Simulation summary

Crystal & Symmetry & Theory & Result \\
\hline
Ni$_{4}$AuIn & F$\bar{4}$3m, #216 & r²SCAN & Ni-site μ$_{spin}$ magnitude (incl. SOC) 0.50 Bohr magnetons; total spin moment (SOC included) 1.88 μB per formula unit \\
La$_{8}$IrAl$_{2}$ & C2/m, #12 & r²SCAN & second-order elastic constant C$_{11}$ 59.2 GPa; second-order elastic constant C$_{12}$ 29.7 GPa; second-order elastic constant C$_{13}$ 30.3 GPa; second-order elastic constant C$_{22}$ 67.6 GPa; second-order elastic constant C$_{23}$ 34.3 GPa; second-order elastic constant C$_{33}$ 71.9 GPa \\
C$_{4}$H$_{2}$KN$_{3}$O & P2$_{1}$/c, #14 & r2SCAN+rVV10 & a-axis electron effective mass 4.8 m_e; electron m* (∥ b) 7.8 m_e \\
WCrIr2 & I4/mmm & r²SCAN & W 5d electron count per atom (filled states) 4.9; barycentre of the filled part of the W 5d band referenced to the Fermi energy -3.33 eV; Cr 3d electron count per atom (filled states) 5.0; barycentre of the filled part of the Cr 3d band referenced to the Fermi energy -2.08 eV; Ir 5d electron count per atom (filled states) 7.9; barycentre of the filled part of the Ir 5d band referenced to the Fermi energy -3.62 eV \\
Ba$_{2}$BiInTe$_{5}$ & Cmc2$_{1}$, #36 & r2SCAN shifted to the HSE06 gap + SOC & n(0) 3.18; high-frequency dielectric constant 10.1; optical constant n at 589 nm 3.67; birefringence Δn at long wavelengths 0.342; Δn(589 nm) 0.244; E$_{onset}$ (direct absorption, α = 1/μm) 1.30 eV \\
C$_{11}$H$_{11}$FO$_{2}$ & P2$_{1}$, #4 & r2SCAN+rVV10 & ratio of bulk modulus to shear modulus 2.29; P-wave velocity V$_{P}$ 3.64 km s⁻¹; transverse elastic wave velocity v$_{t}$ 1.91 km s⁻¹; mean acoustic wave velocity 2.14 km s⁻¹; Θ$_{D}$ 313 K; minimum lattice thermal conductivity κ$_{min}$ 1.0 W/m·K \\
Ta$_{2}$PtS$_{6}$ & C2/m, #12 & r2SCAN+rVV10 & lightness in the CIE L*a*b* color space 63; CIELAB red-green coordinate a* -2; b* (CIELAB color) 0.00; C* 2 \\
Ag2HgGeTe2S2 & C2 & r2SCAN+rVV10 & electron effective mass m$_{n}$* (density of states) 0.11 m_e; 300 K effective density of conduction-band states N$_{C}$ 9.3e+17 cm⁻³; energy separation to the next conduction band 1.64 eV; effective mass of a hole (m*$_{h}$) 0.92 m_e; m*$_{DOS}$,h 2.4 m_e; effective density of states in the valence band at 300 K 9.3e+19 cm⁻³ \\